β-Si3N4(0001) with 6.0 Si-H and 6.0 NH per nm², band of the Si-H stretch of SiH bonded to three N (9 modes per cell), in-plane cell area of 1.5 nm²; GGA-PBEsol; average bond length for the stretching mode 1.495 Å
amorphous SiO<sub>2</sub> with 4.1 OH/nm², band of the N-C stretch of CH3 bonded to N (mixed with the C-C stretch of CH3 bonded to C; the lower in wavenumber of 2 such; 2 modes per cell) at the reacting site before the step O-H* + O-Hf(NEtMe)3* → (O)2Hf(NEtMe)2* + HNEtMe (earlier: Hf(NEtMe)4 binds at O-H and loses NEtMe as HNEtMe), in-plane cell area of 1.5 nm²; rev-vdW-DF2 (remark: one small patch, and a learned potential made the glass); average bond length for the stretching mode 1.464 Å
hydroxylated monoclinic HfO<sub>2</sub>(-111) with terminal and bridging OH densities of 2.3 and 2.3 nm⁻² respectively, band of the antisymmetric C-O stretch of O bonded to C and Hf (one mode per cell) at the reacting site after the step OH* + CF3COOH → O2CCF3* + H2O, in-plane cell area of 1.3 nm²; GGA-PBEsol (remark: the product may have lower forms); average bond length for the stretching mode 1.254 Å
otherwise H-passivated (110) surface of Si, band of the Si-H stretch of SiH3 bonded to Ge (2 modes per cell) at the reacting site after the step Si2H6(g) → SiH3* + SiH3* (at two bonded surface atoms (bare Ge and bare Ge)), in-plane cell area of 1.3 nm²; rev-vdW-DF2 (remark: the product may have lower forms); average bond length for the stretching mode 1.490 Å
bare AlN(10-10), band of the symmetric N-C stretch of CH3 bonded to N (mixed with the rock of CH3 bonded to N; one mode per cell) at the reacting site after the step SiMe3(NMe2) → SiMe3* + NMe2*, in-plane cell area of 0.9 nm²; GGA-PBEsol (remark: the product may have lower forms); average bond length for the stretching mode 1.442 Å
hydroxylated α-Al<sub>2</sub>O<sub>3</sub>(0001) (15.3 bridging OH/nm²), band of the Mo-F stretch of F bonded to Mo (mixed with the bend of OH bonded to two Al; the higher in wavenumber of 2 such; one mode per cell) at the reacting site before the step O-H* + O-MoF5* → (O)2MoF4* + HF (earlier: MoF6 binds at O-H and loses F as HF), in-plane cell area of 1.4 nm²; GGA-PBEsol; average bond length for the stretching mode 1.868 Å